Simulation summary

| crystal | symmetry | functional | bulk modulus B [GPa] |
|---|---|---|---|
| ordered HgSe0.25S0.75 | Pmn2_1 | r2SCAN+rVV10 | 56 |
| MgScTiP3O12 | R3c | r2SCAN+U | 126 |
| Nd3AsSe2 | Immm | r2SCAN+rVV10 | 80 |
| BaRb2O2 | Pbcn | r2SCAN | 27 |